Computed values

| formula | symmetry | case | functional | remark | result |
|---|---|---|---|---|---|
| lone Ag adatom on stepped Mg(0001) at the B step (triangular microfacet) | - | - | r²SCAN+rVV10 | this method missed its lab check on barriers; the adatom is metastable, as it's lower once it enters or rearranges the surface | E$_{a}$ for hopping on the upper terrace 0.034 eV; E$_{d}$ for hopping along the lower side of the step edge 0.257 eV; step-down diffusion barrier via the hopping mechanism, relative to the upper-edge site 0.305 eV; additional step-edge barrier for hopping down, taken as descent saddle energy minus terrace saddle energy 0.177 eV; activation energy for step descent via the exchange mechanism, starting at the upper edge 0.012 eV; ΔE$_{ES}$ for the exchange mechanism, E$_{TS}$(descent) − E$_{TS}$(terrace) -0.116 eV |
| hexagonal cadmium selenide | - | point defect $\mathrm{Bi_{Cd}}$ | r²SCAN+rVV10 with HSE06 band edges + a hydrogenic model with r²SCAN's band mass | spin-orbit coupling matters here, and is left out | (0/+) donor level above the valence band 1.57 eV; (0/+) donor level below the conduction band 0.02 eV |
| monoclinic ZrO2 | P21/c | Ga on Zr's site next to Ga on Zr's site, charge -1, spin 1/2, about C1 symmetry, nucleus: O with 1 Ga at 1.91 Å and 2 Zr at 2.17 to 2.22 Å, 2.5 Å from the atom with the most spin | HSE06 | this charge is never the stable one | p contribution to the site's PAW-sphere spin magnetisation 0.102 electrons |
| hexafluorobutadiene adsorbed on amorphous HfO2 with 6.7 F per nm² | - | molecularly adsorbed at 0.84 per nm² | HSE06-D3//r²SCAN+rVV10 | not checked against measurements; one small patch, and a learned potential made the glass; the surface is metastable, as it has a lower form | electronic adsorption energy ΔE$_{ads}$, exothermic negative -0.74 eV |
| the reaction Co(acac)3* → Co(acac)2* + acac* on Co/Si-terminated CoSi2(110) | - | acac: acetylacetonate | harmonic transition-state theory on RPBE//rev-vdW-DF2 | DFT didn't follow the whole path; the reactant is unbound in this method, so this means little | log10 of the forward rate constant in s⁻¹ at 200 °C 9.8; log10 of the forward rate constant in s⁻¹ at 300 °C 10.6; log10 of the forward rate constant in s⁻¹ at 400 °C 11.2 |
| diffusion of the pair of substitutional Si and a vacancy on Al sites along the Σ3 (112)[1-10] symmetric tilt grain boundary in L12 Al3Sc | - | - | r2SCAN | not checked against measurements | segregation energy relative to the same defect in bulk Al$_{3}$Sc (negative = favourable) -0.94 eV |
| beta-Si3N4 | P63/m | Ge on Si's site next to Hf on Si's site, charge -1, spin 1/2, about C1 symmetry, nucleus: Si with 4 N at 1.72 to 1.74 Å, 4.61 Å from the atom with the most spin | HSE06 | this charge is never the stable one; the isotropic part lacks core polarization | isotropic hyperfine constant a(²⁹Si) -65.9 MHz; A$_{dip}$(²⁹Si) (A∥ = A$_{iso}$ + 2A_dip) -3.77 MHz |
| Zn-doped wurtzite BeO with Zn on 4.17% of cation sites | - | zero pressure, single Be$_{46}$Zn$_{2}$O$_{48}$ SQS realization, uniform (no nucleation or domain walls) switching through the layered hexagonal structure | LDA | the same calculation in r2SCAN+rVV10 missed its lab check; real films switch at far lower fields | E$_{c}$,int from the path's maximum slope, forward direction 48.5 MV/cm; backward intrinsic coercive field (maximum-slope estimate from the switching path) 48.3 MV/cm |
| monolayer boron phosphide on a polar monolayer of α-In2Se3-type Ga2S3 | - | 2×2 on √3×√3 cells, rotated by 30°, the polar layer strained to fit, the polar layer's dipole towards boron phosphide, which lies on its fourfold side | optB86b-vdW | not checked against measurements; this method probably binds layers somewhat too strongly | interlayer BE 17.74 meV Å⁻² |
| reaction Al(N(CH3)2)3* → Al(N(CH3)2)2* + N(CH3)2* on Al/Ni-terminated NiAl(110) precovered with 3.0 (Cp) per nm² | - | slab area 1.64 × 10⁻¹⁴ cm² per cell | rev-vdW-DF2 | this method missed its lab check on clean surfaces' barriers; the layer rearranges into a higher form than its reference, and a lower one may exist | activation energy from the adsorbed reactant 1.14 eV; E$_{TS}$ relative to the gas-phase reactant 0.32 eV |
| amorphous In-Ga-O with In:Ga = 1:5 | - | O atom (bonded to 3 Ga at 1.86 to 1.89 Å), quenched structure 5, no defects | r²SCAN with semicore states | such values missed their lab check; a learned potential made the glass | C_Q (e²qQ/h) of ¹⁷O 5.48 MHz |
| gaseous YH(NMe2)2 | - | name: bis(dimethylamido)hydridoyttrium | binary-encounter-Bethe (BEB) theory on G0W0 levels//ωB97X-D3(BJ) | not checked against measurements | total electron ionization cross section at 70 eV 23.5 Å²; total electron ionization cross section at 100 eV 22.6 Å²; total electron ionization cross section at 200 eV 17.6 Å²; total electron ionization cross section at 500 eV 10.2 Å²; total electron ionization cross section at 1000 eV 6.17 Å² |
| gas-phase ion-pair formation e⁻ + MnCp(CO)2(CNMe) → MnCp(CO)2⁺ + CNMe⁻ (as loosely held pieces) + e⁻ | - | CNMe: methyl isocyanide | r²SCAN-D4//ωB97X-D3(BJ) | not checked against measurements; the double hybrid and the other functionals disagree; a ground state's spin is unsure | thermodynamic threshold energy at 0 K 9.57 eV |
| bare TiN (100) substrate | - | surface Ti atom (bonded to 5 N, and to N of the adsorbate; 0.2 Å above the adsorbate-free surface's top heavy atom) beside the adsorbed product of the step NH3 → NH2* + H* (NH3 dissociates at a bond to H), adsorbed at an areal density of 0.86/nm² | r²SCAN+rVV10 | the program warned about the relaxation's electronic state; the product may have lower forms | length of the shortest titanium–nitrogen bond 2.13 Å; largest bonded Ti–N distance 2.36 Å; distance from surface Ti to the bonded N atom of the adsorbate 1.91 Å |
| the aqueous cleavage of the Si-N bond of Si(OH)3-NHSiH3 (a cluster model of silicon nitride) by HF2⁻ | - | no further explicit waters, etchant at 1 mol/L, associative path | PBE0-D3(BJ)/SMD//B3LYP-D4 | this method missed its lab check; with so few waters the separated reactants lie too high, so the etchant seems too reactive | Gibbs free energy of the reactant complex relative to the separated reactants at 25 °C -6.2 kJ/mol; Gibbs free energy of the first transition state (Si-F bond formation) relative to the separated reactants at 25 °C 31.9 kJ/mol; Gibbs free energy at 25 °C of adduct intermediate Int1 referenced to the infinitely separated reactants 15.1 kJ/mol; Gibbs free energy of the second transition state (H transfer) relative to the separated reactants at 25 °C 41.0 kJ/mol; relative Gibbs energy of the adduct INT2 (25 °C, separated reactants as zero) 10.1 kJ/mol; ΔG(TS3, Si–N cleavage) vs. separated reactants at 25 °C 13.9 kJ/mol |
| SiO$_{2}$ on the polar planes of GaN | - | N dangling bond (backed by three Ga) (charge 0; spin moment 1 μB; 1.1 Å into the GaN from the interface at the N face (000-1) of GaN; nearest its centre are N at 0.0 Å, Ga at 1.9 Å and Ga at 1.9 Å) in a stack | PBEsol on HSE06 geometries | atoms' shifts narrowly missed their lab check; one small model of the interface | defect-induced initial-state N 1s CLS of a single atom at 0.0 Å from the centre of the defect 0.47 eV; defect-induced Ga 2p core-level binding energy shift (initial-state approximation, mean of 2 atoms at 1.9 Å from the defect centre, lower-valued of 2 groups there) -0.06 eV; defect-induced Ga 2p BE shift without final-state effects (one atom 1.9 Å from the defect center, higher signed value of the 2 site types there) -0.02 eV; defect-induced initial-state Ga 2p CLS of a single atom at 2.9 Å from the centre of the defect -0.01 eV; mean initial-state N 1s core-level shift (CLS) in binding energy due to the defect for 2 atoms at 2.9 Å from its centre 0.03 eV; defect-induced initial-state N 1s CLS of a single atom at 3.0 Å from the centre of the defect 0.02 eV |